Computed values

N substituting for P in Y2VPO8 [I-4m2] (1 in 4) was studied in HSE, where its theoretical maximum gap around the Fermi energy equals 4.131 eV and its theoretical energy gap between occupied and unoccupied states equals 4.131 eV.

Within optB88-vdW, substitutional yttrium on the titanium site (YTi) in C15 Cr<sub>2</sub>Ti (1 out of 8) (remark: doubtful: it includes the strain energy of another functional's geometry) is found to have a substitution energy E<sub>sub</sub> of 2.05 eV.